Calculated properties

We ran LAK on r²SCAN geometries on an O atom (bonded to 2 In and 2 Zn; 3.73 Å from the defect) at interstitial H (charge -1; as a hydroxyl; nearest metals Zn at 2.5 Å, In at 2.6 Å, In at 2.9 Å, In at 2.9 Å and In at 3.0 Å) in a-In-Zn-O (cation ratio In:Zn = 5:1) (remark: such values missed their lab check; a learned potential made the glass; it may ionize in a larger cell; metals trap two of the electrons, and in HSE06 such forms are almost never as stable as charge +1) and found that its ¹⁷O C_Q is 2.34 MHz. When Na/B co-doped rocksalt ZnO with 4.17% Na and 4.17% B on the cation sites (stress-free, one quasi-random Zn44Na2B2O48 cell) is calculated with DFT-PBEsol (remark: the same calculation in r2SCAN+rVV10 missed its lab check), the energy relative to the wurtzite-type (B4) structure is 213.7 meV per formula unit. We ran ωB97X-D3(BJ) on gaseous Ti(CH2Ph)Cl3⁺ (doublet, cation of: (benzyl)trichlorotitanium) and found that its distance from the titanium centre to a ligand carbon atom is 2.175 angstrom, its distance from the titanium centre to a ligand chlorine atom is 2.138 angstrom, its min ∠C-Ti-Cl is 102 degrees, its max. bond angle C-Ti-Cl is 106 degrees, its narrowest Cl–Ti–Cl angle is 113 degrees and its largest angle subtended at Ti by two Cl atoms is 114 degrees. When SiH3SiHSiH3 adsorbed on Si-terminated TaSi2(10-12) precovered with 7.9 Br per nm² (1.53 nm² cell) is calculated with RPBE//rev-vdW-DF2 (remark: the same calculation in rev-vdW-DF2 missed its lab check on clean surfaces; the surface itself rearranges; an adsorbed state may be short-lived; an adsorbate has partly split; the layer has a lower arrangement that the search missed; may include a further rebuilding of the surface), the coverage-induced change in adsorption energy from the clean surface (positive if weaker) is 2.19 eV.